La4SSe5(100) slab in #71, thickness t = 8.6 Å
functional: DFT (r2SCAN)
ionization energy: 5.30 eV

Ir2Pd2Co3NiSi4 in Fmm2
functional: SevenNet-l3i5 (machine-learned potential)
mean atomic volume: 12.6 Å³ per atom

CoPt2Ni2(11-20) slab in #160, thickness t = 6.6 Å
functional: MACE-MPA-0 (machine-learned potential)
γ_surf: 2.12 J/m^2

ScHfRuCo in #99, Nb_Hf defect, site fraction 1/8
functional: SevenNet-0 (machine-learned potential)
substitution energy E_sub: 0.51 eV

TiGeO4(110) slab in #12, thickness t = 3.5 Å
functional: MACE-MPA-0 (machine-learned potential)
γ_surf: 0.43 J/m^2

BaRh2Sb in #166, Ge_Sb defect, site fraction 1/8
functional: DFT (r2SCAN)
DOS within ~0.4 eV of EF: 0.459 states/eV per atom

Rh2NiIn3(10-10) slab in #164, thickness t = 11.6 Å
functional: HSE12s
theoretical E_gap: 0.00 eV

Rb2AgCoCl6(10-10) slab in #164, thickness t = 5.9 Å
functional: hybrid DFT (HSE06)
electron affinity: 3.32 eV